Within r²SCAN, Fe$_3$NiSi [P2$_1$3] is found to have a local magnetic moment on Fe of 2.88 μ_B, a local magnetic moment on Ni of 0.43 μ_B and a local magnetic moment on Si of -0.06 μ_B.